Computed values

| compound | space group | system | functional | result |
|---|---|---|---|---|
| LiFe2B2 | I4/mmm | - | HISS | density of states within about 0.4 eV of the Fermi level 0.262 states/eV per atom; largest spin moment on one atom 2.611 μB |
| Y6AsP4Bi | C2/m | -0.8% uniaxial strain along [001] | mBEEF | density of states within about 0.4 eV of the Fermi level 0.097 states/eV per atom |